{"compound": "the third intermediate in the aqueous cleavage of the Al-P bond of AlCl2(H2O)-PH2 (a cluster model of AlP) by H3PO4", "system": "3 further explicit waters, etchant at 1 mol/L, a path on which the metal first binds the new group; at this point: with the bond whole and a new group other than water on the metal", "method": "B3LYP-D4/C-PCM", "Al–P(leaving group) distance [Å]": 2.572}